Simulation summary

With rev-vdW-DF2, we obtain for the band of the bend of NH bonded to two Si (2 modes per cell) at the reacting site after the step N-H* + SiH3(NiPr2) → N-SiH3* + HNiPr2 on β-phase Si₃N₄ (0001) surface with areal densities of 6.0 NH₂/nm² and 6.0 NH/nm² (1.5 nm² surface cell) (remark: such values missed their lab check in r2SCAN+rVV10; the product may have lower forms) an intensity-weighted band center in the harmonic approximation of 1167 1/cm.